Computed values

With r²SCAN, we obtain for the palladium tin boride Pd6Sn2B (Fm-3m) a volume per atom of 15.4 Å3/atom.
With the study of a defect (r2SCAN+rVV10, against HSE06's band edges), we obtain for a H interstitial (H_i) in chalcopyrite copper indium telluride a ΔHf of the defect at EF = E_VBM + Eg/2 in its most favorable growth limit of 2.02 eV.
Calculations on the W-Co compound WCo7 (P-6m2) with r²SCAN yield a theoretical band gap of 0.00 eV.
With r²SCAN, we obtain for the (110) surface of B2 ScRh (Pm-3m) a work function Φ of 3.98 eV.
With r²SCAN, we obtain for the Hf-Pt compound HfPt2 (I4/mmm) a magnetic moment per atom of 0.00 μB per atom.
With r2SCAN+rVV10, we obtain for Ba5(BO3)3Br (C2221) a shear modulus of elasticity of 22 GPa and an elastic modulus of 60 GPa.
Calculations on Ir2Cu3 (P4/nmm) with r²SCAN yield a magnetic moment per atom of 0.00 μB per atom.
Calculations on alacranite (As8S9) with r2SCAN+rVV10 yield an enthalpy of formation of -0.16 eV per atom.